1. gaseous GeH3I: ωB97X-D3(BJ) electric dipole magnitude 1.60 D
2. gaseous Ru(C5Me5)(C6H5BN) (C6H5BN has SMILES N#CB1C=CC=C[CH-]1), from the crystal with space group P21/c, 4 formula units per primitive cell: rev-vdW-DF2 magnitude of the molecular dipole 7.98 D, ⟨Ru–B⟩ 2.308 Å, ⟨Ru–C⟩ 2.206 Å
3. gaseous AsH2(iPr), name: isopropylarsine: ωB97M-V without VV10//ωB97X-D3(BJ) permanent dipole moment (PDM) 1.03 D
4. gaseous CuCl2: PBE0-D3(BJ) dipole moment of the molecule, μ 0.00 D, energy of the highest occupied molecular orbital -8.86 eV, calculated HOMO-LUMO separation 2.87 eV, ZPE correction to the electronic energy 6.3 kJ/mol, S⦵(298 K) 282 J/(mol K), harmonic wavenumber of the most intense infrared absorption 513 cm^-1
5. gaseous Si(O)MeCl, name: chloro(methyl)oxosilicon: ωB97M-V without VV10//ωB97X-D3(BJ) permanent dipole moment (PDM) 4.36 D
6. gaseous Ga(C4H11N)(Me)Cl2 (C4H11N has SMILES CC(C)(C)N), from the crystal with space group P212121, 4 formula units per primitive cell, hypothetical packing copied from the Al analogue: rev-vdW-DF2 magnitude of the molecular dipole 7.00 D, lowest normal-mode frequency (harmonic) 29 cm^-1, ⟨Ga–Cl⟩ 2.208 Å, ⟨Ga–C⟩ 1.957 Å, ⟨Ga–N⟩ 2.102 Å
7. gaseous YCp2Cl: PBE0-D3(BJ) dipole moment of the molecule, μ 3.42 D, energy of the highest occupied molecular orbital -6.71 eV, calculated HOMO-LUMO separation 5.08 eV, ZPE correction to the electronic energy 443.0 kJ/mol, S⦵(298 K) 465 J/(mol K), harmonic wavenumber of the most intense infrared absorption 801 cm^-1
8. an isolated pair of neutral As and Xe atoms, lowest electronic state found, positive if the Xe end is positive: scalar-relativistic r2SCAN dipole at 2.2 Å internuclear separation 3.36 D, dipole at 2.4 Å internuclear separation 3.19 D, dipole at 2.6 Å internuclear separation 1.73 D, dipole at 2.8 Å internuclear separation 1.38 D, dipole at 3 Å internuclear separation 1.03 D, dipole at 3.25 Å internuclear separation 0.66 D
9. gaseous B(OH)3, name: trihydroxyborane: ωB97M-V without VV10//ωB97X-D3(BJ) permanent dipole moment (PDM) 0.01 D
10. gaseous GeMeCl3, name: trichloro(methyl)germane: ωB97M-V without VV10//ωB97X-D3(BJ) permanent dipole moment (PDM) 2.66 D
11. gaseous RhH(SiH3)(hfac)(CO)2, hfac: hexafluoroacetylacetonate: ωB97X-D3(BJ) electric dipole magnitude 2.21 D
12. Li–Ar pair (neutral atoms, isolated), most stable electronic state found, plus sign indicates excess positive charge on the Ar side: scalar-relativistic r2SCAN dipole at 2 Å internuclear separation 3.64 D, dipole at 2.2 Å internuclear separation 3.37 D, dipole at 2.4 Å internuclear separation 2.98 D, dipole at 2.6 Å internuclear separation 2.54 D, dipole at 2.8 Å internuclear separation 2.05 D, dipole at 3 Å internuclear separation 1.59 D
13. an isolated pair of neutral Ti and Y atoms, lowest electronic state found, positive if the Y end is positive: scalar-relativistic r2SCAN dipole at 1.2 Å internuclear separation 0.15 D, dipole at 1.3 Å internuclear separation 0.08 D, dipole at 1.4 Å internuclear separation 0.06 D, dipole at 1.5 Å internuclear separation -0.13 D, dipole at 1.6 Å internuclear separation 0.09 D, dipole at 1.8 Å internuclear separation 0.77 D
14. gaseous [ZrCl4]2: PBE0-D3(BJ) dipole moment of the molecule, μ 0.00 D, energy of the highest occupied molecular orbital -9.49 eV, calculated HOMO-LUMO separation 6.33 eV, ZPE correction to the electronic energy 28.3 kJ/mol, S⦵(298 K) 576 J/(mol K), harmonic wavenumber of the most intense infrared absorption 427 cm^-1
15. gaseous RuH(CH2CHCH2)2(SiHCl2): ωB97X-D3(BJ) electric dipole magnitude 4.88 D
16. gaseous MgClBr, name: bromochloromagnesium: ωB97M-V without VV10//ωB97X-D3(BJ) permanent dipole moment (PDM) 0.16 D
17. gaseous TaH3Cp2: ωB97X-D3(BJ) electric dipole magnitude 2.84 D
18. gaseous BiMe2Et: PBE0-D3(BJ) dipole moment of the molecule, μ 0.20 D, energy of the highest occupied molecular orbital -6.45 eV, calculated HOMO-LUMO separation 6.23 eV, ZPE correction to the electronic energy 357.7 kJ/mol, S⦵(298 K) 411 J/(mol K), harmonic wavenumber of the most intense infrared absorption 3029 cm^-1
19. gaseous Zn(SH), name: (sulfanyl)zinc: ωB97M-V without VV10//ωB97X-D3(BJ) permanent dipole moment (PDM) 1.85 D
20. gaseous WF6(CO): PBE0-D3(BJ) dipole moment of the molecule, μ 0.34 D, energy of the highest occupied molecular orbital -10.81 eV, calculated HOMO-LUMO separation 6.41 eV, ZPE correction to the electronic energy 52.5 kJ/mol, S⦵(298 K) 469 J/(mol K), harmonic wavenumber of the most intense infrared absorption 715 cm^-1
21. Ga–Ir pair (neutral atoms, isolated), most stable electronic state found, plus sign indicates excess positive charge on the Ir side: scalar-relativistic r2SCAN dipole at 1.4 Å internuclear separation -0.05 D, dipole at 1.5 Å internuclear separation -0.09 D, dipole at 1.6 Å internuclear separation -0.35 D, dipole at 1.8 Å internuclear separation -0.20 D, dipole at 2 Å internuclear separation 0.09 D, dipole at 2.2 Å internuclear separation 0.46 D
22. gaseous N2H4: PBE0-D3(BJ) static dipole moment 1.91 D, HOMO level -7.24 eV, calculated HOMO/LUMO gap, ΔE(H-L) 6.95 eV, zero-point correction 141.3 kJ/mol, standard absolute entropy, 298 K 236 J/(mol K)
23. gaseous SeF2, name: selenium difluoride: ωB97M-V without VV10//ωB97X-D3(BJ) permanent dipole moment (PDM) 2.06 D
24. gaseous RuH(CH3)(chd)(CO)2, chd: 1,3-cyclohexadiene: ωB97X-D3(BJ) (remark: a species has a lower, rearranged form) electric dipole magnitude 3.35 D
25. gaseous W(OMe)4, name: tetramethoxotungsten: ωB97M-V without VV10//ωB97X-D3(BJ) permanent dipole moment (PDM) 1.59 D
26. gaseous FeI(CO), name: carbonyliodoiron: ωB97M-V without VV10//ωB97X-D3(BJ) permanent dipole moment (PDM) 3.45 D
27. Na–Zr pair (neutral atoms, isolated), most stable electronic state found, plus sign indicates excess positive charge on the Zr side: scalar-relativistic r2SCAN dipole at 1.8 Å internuclear separation -0.47 D, dipole at 2 Å internuclear separation -0.76 D, dipole at 2.2 Å internuclear separation -0.92 D, dipole at 2.4 Å internuclear separation -1.02 D, dipole at 2.6 Å internuclear separation -1.12 D, dipole at 2.8 Å internuclear separation -1.36 D
28. gaseous WMe3, name: trimethyltungsten: ωB97M-V without VV10//ωB97X-D3(BJ) permanent dipole moment (PDM) 0.41 D
29. gaseous W(CH2SiH2CH2SiH2F)F5: ωB97X-D3(BJ) electric dipole magnitude 2.72 D
30. an isolated pair of neutral V and Se atoms, lowest electronic state found, positive if the Se end is positive: scalar-relativistic r2SCAN dipole at 1.2 Å internuclear separation 0.45 D, dipole at 1.3 Å internuclear separation -0.28 D, dipole at 1.4 Å internuclear separation -1.44 D, dipole at 1.5 Å internuclear separation -2.18 D, dipole at 1.6 Å internuclear separation -2.74 D, dipole at 1.8 Å internuclear separation -3.71 D
31. gaseous AlBr3(PMe3): PBE0-D3(BJ) dipole moment of the molecule, μ 7.49 D, energy of the highest occupied molecular orbital -7.68 eV, calculated HOMO-LUMO separation 7.02 eV, ZPE correction to the electronic energy 310.7 kJ/mol, S⦵(298 K) 498 J/(mol K), harmonic wavenumber of the most intense infrared absorption 448 cm^-1
32. an isolated pair of neutral Nb and Tl atoms, lowest electronic state found, positive if the Tl end is positive: scalar-relativistic r2SCAN dipole at 1.4 Å internuclear separation -2.30 D, dipole at 1.5 Å internuclear separation -2.22 D, dipole at 1.6 Å internuclear separation -2.07 D, dipole at 1.8 Å internuclear separation -1.58 D, dipole at 2 Å internuclear separation -0.66 D, dipole at 2.2 Å internuclear separation -0.87 D